Compound  Symmetry  System  Method  Result
HoCuGe  P63mc  -  r2SCAN  resistivity rise at 300 K 0.36 % per K; resistivity at 77 K 6.0 μΩ cm; resistivity of 8nm wire along best of three axes at 300 K 69 μΩ cm; current weighted mean free path at 300 K 20 nm; Drude lifetime at 300 K 33 fs; electronic thermal conductivity by Wiedemann Franz at 300 K 21 W/(m K)
BaCu2F8  C2  -  r2SCAN  elastic constant (C11) 66.3 GPa; elastic constant (C12) 15.1 GPa; elastic constant (C13) 28.4 GPa; elastic constant (C22) 42.3 GPa; elastic constant (C23) 25.3 GPa; elastic constant (C33) 48.1 GPa
Cs2NaAl3F12  R-3m  -  r2SCAN  highest polar longitudinal frequency 776 cm-1
Li2ZnGeS4  Pc  -  r2SCAN  elastic constant (C44) 24.6 GPa; elastic constant (C55) 23.1 GPa; elastic constant (C66) 17.9 GPa; elastic constant (C15) 0.0 GPa; elastic constant (C25) -0.3 GPa; elastic constant (C35) 0.8 GPa
La2MgPtO6  R-3  at 300 K  r2SCAN  lattice thermal conductivity (a) 1.7 W/(m K); lattice thermal conductivity (b) 1.7 W/(m K); lattice thermal conductivity (c) 1.9 W/(m K)
MgMo2O4  Fd-3m  temp. 300 K  r²SCAN+U  frequency below which heat is carried (50%) 67 cm-1; frequency below which heat is carried (90%) 149 cm-1
Rb2Hg3Te4  Pbcn  Hg 4f7/2 core level  HSE06  binding energy from the valence band top 98.48 eV
Ca2TiO4  Fddd  -  r2SCAN  highest phonon frequency 821 cm-1; highest longitudinal phonon frequency at gamma 821 cm-1; mean phonon frequency 347 cm-1; Debye temperature of the mean phonon frequency 666 K; widest phonon gap 195 cm-1; zero point energy 64.6 meV/atom